## lone rhodium adatom at an A step on Rh(111) whose edge has ruthenium in every second site
DFT (PBEsol) results
remark: the added element's arrangement is assumed
d(Rh)_min at the bottom of the step: 2.50 Å
q_Bader at the step foot: -0.04 e
magnitude of the Hirshfeld-partitioned spin moment at the step foot: 0.00 Bohr magnetons